compound & space group & system & method & remark & ¹⁷⁷Hf Fermi contact hyperfine interaction [MHz] & ¹⁷⁷Hf dipolar HFC A_dip (A∥ = A_iso + 2A_dip) [MHz] \\
\hline
HfO2 & No. 29 & point defect C(O), charge +1, spin 1/2, on the O site with 4 Hf at a mean 2.18 Å, about C1 symmetry, nucleus: Hf with 7 O at 2.04 to 2.25 Å, 4.52 Å from the atom with the most spin & DD-PBE0 on HSE06 geometries & the electron may be partly the host's own; the isotropic part lacks core polarization & 12.8 & 1.04 \\